First-principles data

Compound	Symmetry	System	Functional	Ionization potential (IP) [eV]
TiSeS	-	atomically thin sheet	r2SCAN meta-GGA	6.37
Ga$_2$Al$_3$As$_3$Sb$_2$(11$\bar{2}$0) slab	R3m	slab thickness = 8.3 Å	revPBE+D3(BJ)	4.88